[TASK on r²SCAN+rVV10 geometries] 2H-phase WSe2 (P63/mmc) with 4.17% Ta-for-W substitution (dopant concentration 6.7×10²⁰ cm⁻³), bulk layered material, ordered neutral dopants, lattice constants fixed at pristine r2SCAN+rVV10 values, SOC neglected (remark: the same calculation in HSE06 missed its lab check): optical hole mass with E_F shifted rigidly in the undoped host bands to give the same hole count = 0.816 m0, unscreened plasma energy E_p for an equal density of holes in the frozen band structure of the undoped crystal = 1.07 eV
[r²SCAN] Si3Ge (P-4m2) doped with phosphorus to 1.5×10²¹ atoms/cm³ (occupying 12.5% of the Ge sites), ordered alloy, periodically repeated neutral dopants, lattice constants fixed at the undoped r2SCAN values, no SOC (remark: the same calculation in HSE06 missed its lab check; the sampled k-points may miss some valleys): m*_opt (undoped host + jellium, same electron concentration) = 0.461 m0, Drude plasma frequency of the pristine host with the same electron concentration and a uniform compensating background = 2.12 eV
[r²SCAN] heavily Sb-doped Si3Ge (P-4m2) with 2.08% substitution on the Ge sublattice (2.5×10²⁰ cm⁻³), ordered alloy, periodically repeated neutral dopants, lattice constants fixed at the undoped r2SCAN values, no SOC (remark: the same calculation in HSE06 missed its lab check): optical mass for the same number of electrons added to the frozen bands of the undoped host = 0.435 m0, bare plasma frequency ω_p of the pristine host under rigid-band n-type doping to the same carrier density = 0.892 eV
[TASK on r²SCAN geometries] 3C-SiC (F-43m) with Sb on 0.926% of the Si sites (4.5×10²⁰ cm⁻³), periodic array of neutral dopants, at the undoped r2SCAN lattice, no spin-orbit coupling (remark: the same calculation in HSE06 missed its lab check): optical mass for the same number of electrons added to the frozen bands of the undoped host = 0.308 m0, bare plasma frequency ω_p of the pristine host under rigid-band n-type doping to the same carrier density = 1.42 eV
[LAK on r²SCAN+rVV10 geometries] 2H-WSe2 (P63/mmc) with Ta on 2% of the W sites (3.2×10²⁰ cm⁻³), bulk layered crystal, periodic array of neutral dopants, at the undoped r2SCAN+rVV10 lattice, no spin-orbit coupling (remark: the same calculation in HSE06 missed its lab check): optical hole mass with E_F shifted rigidly in the undoped host bands to give the same hole count = 0.827 m0, unscreened plasma energy E_p for an equal density of holes in the frozen band structure of the undoped crystal = 0.733 eV